Calculated properties

When a P dopant on an O site (P(O)) in β-Ga2O3 (C2/m) (4i site, CN = 3 (Ga), d_avg = 1.87 Å, each μ equal to that of the pure element) is calculated with r2SCAN with HSE06 band edges (remark: not checked against measurements), the defect formation energy with EF halfway between the VBM and CBM is 5.07 eV and the most stable charge state with the Fermi level at midgap is 1 e.
We ran r2SCAN+rVV10 with HSE06 band edges on a W dopant on a Mo site (W(Mo)) in 2H-MoTe2 (Δμi = 0 for all elements, relative to the elemental phases) (remark: not checked against measurements) and found that its defect formation energy with EF halfway between the VBM and CBM is 0.65 eV and its most stable charge state with the Fermi level at midgap is 0.00 e.
We ran rev-vdW-DF2 with HSE06 band edges on interstitial N (N(i)) in GaInO4Zn (R3m) (Δμi = 0 for all elements, relative to the elemental phases) (remark: a lower state may be missing; not checked against measurements) and found that its defect formation energy with EF halfway between the VBM and CBM is 3.72 eV and its most stable charge state with the Fermi level at midgap is 1 e.
We ran HSE06 on a Ru dopant on an Y site (Ru(Y)) in YAG (Al5O12Y3) (Δμi = 0 for all elements, relative to the elemental phases) (remark: a hybrid suits this metal reservoir poorly; not checked against measurements) and found that its defect formation energy with EF halfway between the VBM and CBM is 9.12 eV, its most stable charge state with the Fermi level at midgap is 0.00 e, its energy of formation for net charge +2 with the electron chemical potential at the VBM is 5.84 eV, its energy of formation for net charge +1 with the electron chemical potential at the VBM is 6.82 eV, its energy of formation for net charge 0 with the electron chemical potential at the VBM is 9.12 eV and its energy of formation for net charge -1 with the electron chemical potential at the VBM is 12.70 eV.
When a Mg dopant on an In site (Mg(In)) in wurtzite InN (Δμi = 0 for all elements, relative to the elemental phases) is calculated with HSE06 (remark: an unsure finite-size correction; not checked against measurements), the defect formation energy with EF halfway between the VBM and CBM is 0.22 eV, the most stable charge state with the Fermi level at midgap is -1 e, the energy of formation for net charge 0 with the electron chemical potential at the VBM is 0.42 eV and the energy of formation for net charge -1 with the electron chemical potential at the VBM is 0.56 eV.
We ran r2SCAN+rVV10 with HSE06 band edges on a Cl dopant on a P site (Cl(P)) in ZB InP (Δμi = 0 for all elements, relative to the elemental phases) (remark: not checked against measurements) and found that its defect formation energy with EF halfway between the VBM and CBM is -0.37 eV and its most stable charge state with the Fermi level at midgap is 2 e.
We ran HSE06 on O on Sb's site in AlSb (F-43m) (with the pure elements as reservoirs) (remark: not checked against measurements) and found that its defect formation energy with EF halfway between the VBM and CBM is -1.21 eV, its most stable charge state with the Fermi level at midgap is -1 e, its energy of formation for net charge +1 with the electron chemical potential at the VBM is -1.78 eV and its energy of formation for net charge -1 with the electron chemical potential at the VBM is -0.33 eV.
When an Er dopant on a La site (Er(La)) in hexagonal La2O3 (Δμi = 0 for all elements, relative to the elemental phases) is calculated with HSE06 (remark: a hybrid suits this metal reservoir poorly; the guest's 4f shell is frozen; not checked against measurements), the defect formation energy with EF halfway between the VBM and CBM is 0.10 eV, the most stable charge state with the Fermi level at midgap is 0.00 e, the energy of formation for net charge +2 with the electron chemical potential at the VBM is -1.84 eV, the energy of formation for net charge 0 with the electron chemical potential at the VBM is 0.10 eV and the energy of formation for net charge -1 with the electron chemical potential at the VBM is 5.06 eV.
When interstitial Ag (Ag(i)) in wurtzite OZn (P6_3mc) (Δμi = 0 for all elements, relative to the elemental phases) is calculated with HSE06 (remark: a lower state may be missing; not checked against measurements), the defect formation energy with EF halfway between the VBM and CBM is 3.36 eV, the most stable charge state with the Fermi level at midgap is 1 e and the energy of formation for net charge +1 with the electron chemical potential at the VBM is 2.09 eV.
When Ni on Li's site in ferroelectric LiNbO3 (R3c) (with the pure elements as reservoirs) is calculated with HSE06 (remark: a hybrid suits this metal reservoir poorly; not checked against measurements), the defect formation energy with EF halfway between the VBM and CBM is 0.91 eV, the most stable charge state with the Fermi level at midgap is 1 e, the energy of formation for net charge +3 with the electron chemical potential at the VBM is -4.34 eV, the energy of formation for net charge +2 with the electron chemical potential at the VBM is -3.03 eV, the energy of formation for net charge +1 with the electron chemical potential at the VBM is -1.71 eV and the energy of formation for net charge 0 with the electron chemical potential at the VBM is 2.93 eV.
We ran r2SCAN with HSE06 band edges on interstitial Mg (Mg(i)) in LiNbO3-type LiO3Ta (Δμi = 0 for all elements, relative to the elemental phases) (remark: a lower state may be missing; the guest may have taken a host atom's site; not checked against measurements) and found that its defect formation energy with EF halfway between the VBM and CBM is -3.85 eV and its most stable charge state with the Fermi level at midgap is 2 e.
We ran HSE06 on interstitial Pd in 2H-WSe2 (P63/mmc) (with the pure elements as reservoirs) (remark: a lower state may be missing; a hybrid suits this metal reservoir poorly; not checked against measurements) and found that its defect formation energy with EF halfway between the VBM and CBM is 1.31 eV, its most stable charge state with the Fermi level at midgap is 0.00 e and its energy of formation for net charge 0 with the electron chemical potential at the VBM is 1.31 eV.
We ran HSE06 on a Hf dopant on a Ba site (Hf(Ba)) in tetragonal perovskite BaO3Ti (Δμi = 0 for all elements, relative to the elemental phases) (remark: the perfect host is probably unstable at 0 K; a hybrid suits this metal reservoir poorly; not checked against measurements) and found that its defect formation energy with EF halfway between the VBM and CBM is -1.72 eV, its most stable charge state with the Fermi level at midgap is 2 e, its energy of formation for net charge +2 with the electron chemical potential at the VBM is -5.09 eV and its energy of formation for net charge +1 with the electron chemical potential at the VBM is -1.75 eV.
When interstitial K (K(i)) in α-OSn (Δμi = 0 for all elements, relative to the elemental phases) is calculated with r2SCAN+rVV10 with HSE06 band edges (remark: an unsure finite-size correction; a lower state may be missing; not converged with the cell's size; not checked against measurements), the defect formation energy with EF halfway between the VBM and CBM is 2.44 eV and the most stable charge state with the Fermi level at midgap is 1 e.
When interstitial Cl (Cl(i)) in Al7GaN8 (Cm) (ordered structure, atoms exchanged with the bulk elements) is calculated with rev-vdW-DF2 with HSE06 band edges (remark: a lower state may be missing; not checked against measurements), the defect formation energy with EF halfway between the VBM and CBM is 6.59 eV and the most stable charge state with the Fermi level at midgap is 1 e.
When a Si dopant on a N site (Si(N)) in Al7InN8 (Cm) (atomically ordered alloy, substitution at the 2a Wyckoff site, 4 neighbouring Al atoms, average site–Al distance 1.94 Å, atoms exchanged with the pure elements) is calculated with r2SCAN with HSE06 band edges (remark: not checked against measurements), the defect formation energy with EF halfway between the VBM and CBM is 7.46 eV and the most stable charge state with the Fermi level at midgap is 0.00 e.
We ran HSE06 on interstitial Pd in 3C-SiC (F-43m) (with the pure elements as reservoirs) (remark: a lower state may be missing; a hybrid suits this metal reservoir poorly; not checked against measurements) and found that its defect formation energy with EF halfway between the VBM and CBM is 7.20 eV, its most stable charge state with the Fermi level at midgap is 0.00 e, its energy of formation for net charge +2 with the electron chemical potential at the VBM is 6.00 eV, its energy of formation for net charge +1 with the electron chemical potential at the VBM is 6.31 eV and its energy of formation for net charge 0 with the electron chemical potential at the VBM is 7.20 eV.
We ran HSE06 on interstitial F in trigonal Te (P3121) (with the pure elements as reservoirs) (remark: an unsure finite-size correction; a lower state may be missing; not checked against measurements) and found that its defect formation energy with EF halfway between the VBM and CBM is -1.34 eV, its most stable charge state with the Fermi level at midgap is 1 e, its energy of formation for net charge +1 with the electron chemical potential at the VBM is -1.70 eV and its energy of formation for net charge -1 with the electron chemical potential at the VBM is -0.96 eV.
We ran HSE06 on interstitial Mg (Mg(i)) in CuAu-ordered AlAs2Ga (P-4m2) (ordered structure, atoms exchanged with the bulk elements) (remark: a lower state may be missing; not checked against measurements) and found that its defect formation energy with EF halfway between the VBM and CBM is 1.32 eV, its most stable charge state with the Fermi level at midgap is 2 e and its energy of formation for net charge +2 with the electron chemical potential at the VBM is -0.52 eV.
We ran r2SCAN with HSE06 band edges on a Se dopant on an O site (Se(O)) in corundum (Al2O3) (Δμi = 0 for all elements, relative to the elemental phases) (remark: not checked against measurements) and found that its defect formation energy with EF halfway between the VBM and CBM is 9.56 eV and its most stable charge state with the Fermi level at midgap is 0.00 e.
We ran rev-vdW-DF2 with HSE06 band edges on a Fe dopant on a Ga site (Fe(Ga)) in zinc-blende GaSb (Δμi = 0 for all elements, relative to the elemental phases) (remark: an unsure finite-size correction; not checked against measurements) and found that its defect formation energy with EF halfway between the VBM and CBM is 1.70 eV and its most stable charge state with the Fermi level at midgap is -1 e.
When an Ir dopant on an Y site (Ir(Y)) in bixbyite O3Y2 (Wyckoff 8a site with 6 O neighbours, mean distance 2.28 Å, under the most favourable growth conditions, Δμ_Ir = 0 eV and Δμ_Y = -7.44 eV relative to the elemental phases) is calculated with r2SCAN with HSE06 band edges (remark: not checked against measurements), the defect formation energy with EF halfway between the VBM and CBM is 1.64 eV.
We ran HSE06 on a Zn dopant on an Al site (Zn(Al)) in Al3N4Y (Cm) (atomically ordered alloy, substitution at the 2a Wyckoff site, 4 neighbouring N atoms, average site–N distance 1.96 Å, atoms exchanged with the pure elements) (remark: not checked against measurements) and found that its defect formation energy with EF halfway between the VBM and CBM is 2.75 eV, its most stable charge state with the Fermi level at midgap is -1 e, its energy of formation for net charge 0 with the electron chemical potential at the VBM is 3.94 eV and its energy of formation for net charge -1 with the electron chemical potential at the VBM is 4.62 eV.
We ran r2SCAN with HSE06 band edges on interstitial B in zinc-blende AlP (F-43m) (with the pure elements as reservoirs) (remark: a lower state may be missing; not checked against measurements) and found that its defect formation energy with EF halfway between the VBM and CBM is 3.98 eV and its most stable charge state with the Fermi level at midgap is 1 e.
When interstitial Fe (Fe(i)) in B-O5Ta2 (Δμi = 0 for all elements, relative to the elemental phases) is calculated with rev-vdW-DF2 with HSE06 band edges (remark: a lower state may be missing; not checked against measurements), the defect formation energy with EF halfway between the VBM and CBM is -0.62 eV and the most stable charge state with the Fermi level at midgap is 3 e.
We ran HSE06 on an Y dopant on a Zr site (Y(Zr)) in HfO4Zr (P2_1) (ordered structure, atoms exchanged with the bulk elements) (remark: a hybrid suits this metal reservoir poorly; not checked against measurements) and found that its defect formation energy with EF halfway between the VBM and CBM is 0.50 eV, its most stable charge state with the Fermi level at midgap is -1 e, its energy of formation for net charge +1 with the electron chemical potential at the VBM is 1.78 eV and its energy of formation for net charge -1 with the electron chemical potential at the VBM is 3.37 eV.
We ran rev-vdW-DF2 with HSE06 band edges on an Al dopant on a Si site (Al(Si)) in β-N4Si3 (Δμi = 0 for all elements, relative to the elemental phases) (remark: not checked against measurements) and found that its defect formation energy with EF halfway between the VBM and CBM is -0.58 eV and its most stable charge state with the Fermi level at midgap is -1 e.
When a H dopant on an O site (H(O)) in hafnon (HfO4Si) (Δμi = 0 for all elements, relative to the elemental phases) is calculated with r2SCAN with HSE06 band edges (remark: not checked against measurements), the defect formation energy with EF halfway between the VBM and CBM is 5.02 eV and the most stable charge state with the Fermi level at midgap is 1 e.
We ran HSE06 on Ce on Si's site in Si2ON2 (Cmc21) (with the pure elements as reservoirs) (remark: a hybrid suits this metal reservoir poorly; not checked against measurements) and found that its defect formation energy with EF halfway between the VBM and CBM is 1.74 eV, its most stable charge state with the Fermi level at midgap is 0.00 e, its energy of formation for net charge +1 with the electron chemical potential at the VBM is 1.29 eV, its energy of formation for net charge 0 with the electron chemical potential at the VBM is 1.74 eV, its energy of formation for net charge -1 with the electron chemical potential at the VBM is 5.15 eV and its energy of formation for net charge -3 with the electron chemical potential at the VBM is 17.33 eV.
When a Bi dopant on a Sn site (Bi(Sn)) in rutile O2Sn (Δμi = 0 for all elements, relative to the elemental phases) is calculated with rev-vdW-DF2 with HSE06 band edges (remark: not checked against measurements), the defect formation energy with EF halfway between the VBM and CBM is 2.20 eV and the most stable charge state with the Fermi level at midgap is 1 e.
We ran r2SCAN+rVV10 with HSE06 band edges on a S dopant on an As site (S(As)) in zinc-blende AsIn (Δμi = 0 for all elements, relative to the elemental phases) (remark: not checked against measurements) and found that its defect formation energy with EF halfway between the VBM and CBM is -0.88 eV and its most stable charge state with the Fermi level at midgap is 1 e.
We ran r2SCAN with HSE06 band edges on Rh on Ga's site in wurtzite GaN (P63mc) (with the pure elements as reservoirs) (remark: not checked against measurements) and found that its defect formation energy with EF halfway between the VBM and CBM is 4.82 eV and its most stable charge state with the Fermi level at midgap is 1 e.